Sn2Pt9Mo (P4/mmm, No. 123) was studied in r2SCAN, where its net moment equals 0.1 μB per atom. Within r2SCAN+U, Ba3MnTa2O9 (P-3m1) is found to have a net moment of 0.0 μB per atom. Within r2SCAN, NpTl3Br2F6 (P-3m1, No. 164) is found to have a net moment of 0.2 μB per atom. Within r2SCAN, Ti4MnPd15 (P4/mmm) is found to have a net moment of 0.2 μB per atom. EuBaCl2F2 (P4mm, No. 99) was studied in r2SCAN, where its net moment equals 1.2 μB per atom. Nb2VO6 (P42/mnm) was studied in r2SCAN+U, where its net moment equals 0.0 μB per atom. VSnSrO5 (C2/c, No. 15) was studied in r2SCAN+U, where its net moment equals 0.0 μB per atom. Within r2SCAN, Al2Pd2Ti3 (R-3m, No. 166) is found to have a net moment of 0.6 μB per atom.